{"compound": "rhombohedral Ta2Si6C7Ge", "space_group": "R3m, #160", "method": "GGA-PBEsol", "ΔH_f [eV atom⁻¹]": 0.04}
{"compound": "tetragonal TaW2SiMo2", "space_group": "I4/mmm, #139", "method": "r2SCAN+D3(BJ)-ATM", "ΔH_f [eV atom⁻¹]": -0.01}
{"compound": "monoclinic Sn8Ge3Pb5", "space_group": "Pm, #6", "method": "r²SCAN", "ΔH_f [eV atom⁻¹]": 0.12}
{"compound": "cubic Sr2NbIrO6", "space_group": "Fm-3m, #225", "method": "GGA-PBEsol", "ΔH_f [eV atom⁻¹]": -2.45}
{"compound": "tetragonal Li2GeBr4", "space_group": "I4/mmm, #139", "method": "HSE", "ΔH_f [eV atom⁻¹]": -1.03}
{"compound": "orthorhombic Pt3Cu5", "space_group": "Cmmm, #65", "method": "GGA-PBEsol", "ΔH_f [eV atom⁻¹]": -0.12}
{"compound": "orthorhombic Cd2La3YO8", "space_group": "Amm2, #38", "method": "GGA-PBEsol", "ΔH_f [eV atom⁻¹]": -2.48}
{"compound": "cubic NiGe", "space_group": "P213, #198", "method": "LDA", "ΔH_f [eV atom⁻¹]": -0.23}
{"compound": "tetragonal Pt5GaAs", "space_group": "P4/mmm, #123", "method": "PET-OMat-S (machine-learned potential)", "ΔH_f [eV atom⁻¹]": -0.35}
{"compound": "Hf2SnSe6", "space_group": "P-31m", "method": "r2SCAN+rVV10", "ΔH_f [eV atom⁻¹]": -1.13}
{"compound": "VCu3", "space_group": "Pmmn", "method": "r²SCAN", "ΔH_f [eV atom⁻¹]": 0.15}
{"compound": "Ag3BiO4", "space_group": "P-43m", "method": "AM05", "ΔH_f [eV atom⁻¹]": -0.20}